DFT results

PET-OMAD-S (machine-learned potential) run on AlMoPt6 (space group P4/mmm) finished: lowest optical-branch frequency at the BZ center (negative for an imaginary mode) = 83.09 cm⁻¹
HSE06 run on Sr2CuInO3S (space group P4/nmm), (001) biaxial strain, ε_∥ = +1.6%, ε_⊥ = 0 finished: lowest optical-branch frequency at the BZ center (negative for an imaginary mode) = -68.90 cm⁻¹
r²SCAN run on CuSnSbTe (space group R3m) finished: lowest optical-branch frequency at the BZ center (negative for an imaginary mode) = 35.77 cm⁻¹
HISS run on Ir2CuAl (space group Fm-3m) finished: lowest optical-branch frequency at the BZ center (negative for an imaginary mode) = 146.6 cm⁻¹
rVV10 run on KH2I (space group P21/m) finished: lowest optical-branch frequency at the BZ center (negative for an imaginary mode) = -219.5 cm⁻¹
vdW-DF2 run on CrIrS (space group Cmcm) finished: lowest optical-branch frequency at the BZ center (negative for an imaginary mode) = 87.93 cm⁻¹
PET-OMat-S (machine-learned potential) run on NiCu2Sn2 (space group P-6m2) finished: lowest optical-branch frequency at the BZ center (negative for an imaginary mode) = 87.48 cm⁻¹
SevenNet-0 (machine-learned potential) run on Ba2ZnTe2F2 (space group P-4m2) finished: lowest optical-branch frequency at the BZ center (negative for an imaginary mode) = 49.10 cm⁻¹
HSE06 run on Zr2AuGa (space group Pmmm) finished: lowest optical-branch frequency at the BZ center (negative for an imaginary mode) = 97.84 cm⁻¹
r²SCAN run on MgAl8 (space group I4/mmm) finished: lowest optical-branch frequency at the BZ center (negative for an imaginary mode) = 172.9 cm⁻¹
PBEsol run on Rb2Ca2SbBi (space group P4mm), lattice fixed to that of K2Ca2SbBi finished: lowest optical-branch frequency at the BZ center (negative for an imaginary mode) = 49.00 cm⁻¹, relative permittivity ε_r (electronic contribution, averaged over directions) = 6.609, long-wavelength index of refraction (isotropic average) = 2.571
PET-OMat-S (machine-learned potential) run on Ag3Ga2 (space group P-3m1) finished: lowest optical-branch frequency at the BZ center (negative for an imaginary mode) = 39.68 cm⁻¹
HSE06 run on TiIn3 (space group I4/mmm) finished: lowest optical-branch frequency at the BZ center (negative for an imaginary mode) = 81.13 cm⁻¹
HSE06 run on LaAgCdSb2 (space group P3m1), P = 4 GPa finished: lowest optical-branch frequency at the BZ center (negative for an imaginary mode) = 50.43 cm⁻¹
GFN1-xTB (tight binding) run on Al4NP2As (space group P-4m2) finished: lowest optical-branch frequency at the BZ center (negative for an imaginary mode) = 62.16 cm⁻¹
PET-OMAD-S (machine-learned potential) run on Ti3Ru2Ir (space group P4/mmm) finished: lowest optical-branch frequency at the BZ center (negative for an imaginary mode) = 96.75 cm⁻¹